{"formula": "InGaZnO4 (amorphous, low density, 5.53 g/cm³)", "case": "In atom (neighbours O at 2.06, 2.09, 2.28, 2.37 and 2.39 Å; H at 1.91 Å; nearest metal Zn at 3.15 Å; 1.91 Å from the defect) at an O vacancy holding one H (charge +1; as H on metal; the missing O was bonded to 2 In and 1 Zn; nearest metals In at 2.1 Å, In at 2.1 Å, Zn at 2.7 Å, Zn at 3.6 Å and Zn at 3.6 Å)", "xc": "DFT-r2SCAN", "remark": "such values missed their lab check, which had only other elements; a learned potential made the glass; the sign means little, as η is near 1", "quadrupole coupling C_Q of ¹¹⁵In [MHz]": -239, "field-gradient asymmetry η": 0.98}
{"formula": "MoOCl4 on an otherwise clean Rh(111) surface", "case": "coverage 1.01 × 10¹⁴ cm⁻², molecular state", "xc": "r2SCAN+rVV10", "remark": "at best metastable, as a reacted form is lower in r2SCAN+rVV10", "net Bader charge on the adsorbate [e]": -0.72, "work function change on adsorption [eV]": 0.27}
{"formula": "interstitial Ru in amorphous Si4O5N2", "case": "total cell charge +3, mean over cells of the lowest-energy site", "xc": "DFT-r2SCAN", "remark": "a learned potential made the glass", "Bader charge of Ru [e]": 1.24, "net spin moment [μB]": 2}
{"formula": "cristobalite-like GeSe2", "sg": "I-42d", "case": "La on Ge's site", "xc": "DFT-HSE06", "remark": "a charge may not be stable; not checked against measurements", "zero phonon line (electron capture at charge 0) [eV]": 1.65, "relaxation energy (electron capture at charge 0) [eV]": 0.83, "mean phonon energy (electron capture at charge 0) [meV]": 16, "lower bound on the Huang Rhys factor (electron capture at charge 0)": 51.1, "classical barrier to nonradiative capture (electron capture at charge 0) [eV]": 0.20, "emission peak if radiative (electron capture at charge 0) [eV]": 0.82}
{"formula": "dissociative electron ionisation of an isolated WOCl4(AsH3) molecule giving neutral WCl4(AsH3), O⁺ and 2 outgoing electrons", "xc": "ωB97M-V//ωB97X-D3(BJ)", "remark": "not checked against measurements", "thermochemical threshold energy at 0 K [eV]": 19.31}
{"formula": "Ge(100)-2×1 saturated with one OH and one H per dimer (OH groups aligned on one side of the row)", "case": "band of the Hf-N stretch of N bonded to two C and Hf (mixed with the rock of CH3 bonded to N; 2 modes per cell) at the reacting site after the step O-H* + Hf(NMe2)4 → O-Hf(NMe2)3* + HNMe2, lateral cell size 1.3 nm²", "xc": "DFT-PBEsol", "remark": "not checked against measurements; the product may have lower forms", "infrared intensity (per cell, field normal to the surface) [km/mol]": 10}
{"formula": "GaSb", "sg": "F-43m", "case": "Zr on Ga's site at the coherent twin boundary on (111), a rotation twin, charge +1", "xc": "DFT-r2SCAN", "remark": "not checked against measurements", "segregation energy (on the site nearest the fault plane, negative if bound, from the side of the polar fault on which the guest's energy is lower) [eV]": -0.102}
{"formula": "clean (110) facet of Mo", "case": "reaction SiMe3(NMe2) → C5H14NSi* + H* (by C-H scission; SiMe3(NMe2) = (dimethylamino)trimethylsilane), in-plane cell area 1.12 nm², pressure of the gas 10 Pa", "xc": "transition-state theory on optB88-vdW//r2SCAN+rVV10", "remark": "r2SCAN+rVV10 missed its lab check on sticking probabilities; assumes that the H is carried off", "log10 of the net rate per site in s⁻¹, ignoring competing reactions (150 °C)": 4.4, "log10 of the net rate per site in s⁻¹, ignoring competing reactions (250 °C)": 4.2, "log10 of the net rate per site in s⁻¹, ignoring competing reactions (350 °C)": 3.6, "log10 of the net rate per site in s⁻¹, ignoring competing reactions (450 °C)": 2.9}
{"formula": "atomic S on the Al(111) surface", "case": "2.0 S atoms/nm², most stable site", "xc": "RPBE on rescaled rev-vdW-DF2 geometries", "remark": "the same calculation in rev-vdW-DF2 missed its lab check on pure metals", "adsorption energy (S taken from gaseous H2S minus H2, negative if exothermic) [eV]": -1.45}
{"formula": "gas-phase dissociative electron attachment e⁻ + HfH(iPr)3 → Hf(iPr)3⁻ + H", "xc": "r2SCAN-D4//ωB97X-D3(BJ)", "remark": "not checked against measurements", "thermochemical threshold energy at 0 K [eV]": 3.10}
{"formula": "the gas-phase dissociation SeCl(NHMe)⁺ → SeCl⁺ + NHMe", "xc": "ωB97M-V//ωB97X-D3(BJ)", "remark": "not checked against measurements", "dissociation energy at 0 K [eV]": 3.37}
{"formula": "rutile-type TiO2 with 1 Al on the Ti sublattice and 1 F on the O sublattice per 8-formula-unit cell", "case": "epitaxial (110) film at a biaxial strain of +2%, most stable of the arrangements tested, P1 structure", "xc": "HSE06 on r2SCAN+rVV10 geometries", "remark": "not checked against measurements", "calculated band gap [eV]": 3.7}
{"formula": "a-Al2O3 (7.2 OH/nm²)", "case": "SiH4 adsorbed, lateral cell area: 1.11 nm²", "xc": "rev-vdW-DF2//r2SCAN+rVV10", "remark": "not checked against measurements; includes a surface proton's move; one patch of a glass that a learned potential made; the slab has a lower form", "molecular adsorption energy (negative if bound) [eV]": -0.36}
{"formula": "free-standing (001) slab of polar orthorhombic (Pca21) HfO2 with 6 cation layers", "case": "polar axis c, 1×2 cell, with 2 × (OH⁻ added on the positive face and H⁺ added on the negative face), doped with 1 Y for Hf and 1 interstitial H per 52 Å² cell, dopants in the outermost cation layer at the polarization's negative face", "xc": "one-shot HSE06 on r2SCAN+rVV10 orbitals and geometries", "remark": "the same calculation in r2SCAN+rVV10 missed its lab check; includes a lasting rearrangement of the host with the dopants in the middle", "segregation energy from the film's middle (negative if favorable) [eV per Y]": -1.636}
{"formula": "gaseous Rh(N2)", "case": "name: (dinitrogen)rhodium", "xc": "ωB97X-D3(BJ)", "zero-point energy [eV]": 0.201}
{"formula": "fluorite-type cobalt disilicide", "sg": "Fm-3m, #225", "case": "complex formed by the Co vacancy and Pt replacing Co, in the lowest-energy configuration along its migration path", "xc": "RPBE", "remark": "a rival form or path lies close; not checked against measurements", "relaxation volume [Å³]": 3.9}
{"formula": "the reaction SiO* → O* + Si* on Al/Co-terminated CoAl(110)", "xc": "harmonic transition-state theory on RPBE//rev-vdW-DF2", "log10 of the forward rate constant in s⁻¹ (200 °C)": 8.4, "log10 of the forward rate constant in s⁻¹ (300 °C)": 9.1, "log10 of the forward rate constant in s⁻¹ (400 °C)": 9.7, "log10 of the backward rate constant in s⁻¹ (300 °C, per site at unit coverages)": 9.2, "log10 of the reaction probability per collision from the gas (300 °C)": 0.0}
{"formula": "TiO2:Ba,F (α-PbO2 structure, 1 Ba_Ti and 2 F_O per cell of 8 f.u.)", "case": "most stable configuration found, fully relaxed cell", "xc": "r2SCAN+rVV10", "remark": "this method missed its lab check; the rutile cell is partly reconstructed; the α-PbO2-type cell is partly reconstructed; these methods wrongly put other TiO2 phases below rutile; the α-PbO2-type cell's phonons weren't tested", "energy relative to the rutile phase [meV per formula unit]": -59.9}
{"formula": "gas-phase reaction SiI3N(CH3)2 → SiI2N(CH3)2 + I", "xc": "a collision-limit estimate on ωB97M-V//PBE0-D3(BJ) with Lindemann falloff", "remark": "not checked against measurements", "log10 of an upper bound on the rate constant in s⁻¹ (300 °C, in 100 Pa of N2)": -8.0}
{"formula": "C2H6 on the Al-terminated (100) surface of RuAl", "xc": "rev-vdW-DF2", "remark": "this method missed its lab check on binding energies", "harmonic free energy of adsorption at 10 Pa (200 °C) [eV]": 0.72, "harmonic free energy of adsorption at 10 Pa (300 °C) [eV]": 0.90, "harmonic free energy of adsorption at 10 Pa (400 °C) [eV]": 1.08}
{"formula": "clean (-111) surface of monoclinic HfO2", "case": "ordered monolayer of the alcohol C12H26O (R-OH → RO* + H*, R = dodecyl, H* on a surface anion), packing density 2.29 molecules/nm², 1 per supercell", "xc": "optB88-vdW on rev-vdW-DF2 geometries", "remark": "not checked against measurements", "reaction energy per molecule (from the uncoated surface and the gas, negative if favourable) [eV]": -2.91}
{"formula": "gas-phase Re(OH)3⁺ production via e⁻ + Re(OH)4 → Re(OH)3⁺ + OH + 2e⁻", "xc": "PBE0-D3(BJ)//ωB97X-D3(BJ)", "remark": "not checked against measurements; a ground state's spin is unsure", "thermochemical threshold energy at 0 K [eV]": 10.68}
{"formula": "gas-phase dissociative electron attachment e⁻ + AlMe3(CO) → AlMe2(CO) + CH3⁻", "xc": "ωB97M-V//ωB97X-D3(BJ)", "remark": "not checked against measurements", "thermochemical threshold energy at 0 K [eV]": 3.05}
{"formula": "a 4-atom Ta cluster on α-cristobalite SiO2(101) with 4.9 single silanols per nm²", "case": "unreacted with the surface", "xc": "DFT-PBEsol", "remark": "the same calculation in r2SCAN+rVV10 missed its lab check; may include a change of the surface itself; rests on an intact structure that is metastable against reacting with the surface", "energy of the heaped or upright form less the flat-lying form [eV]": -1.24}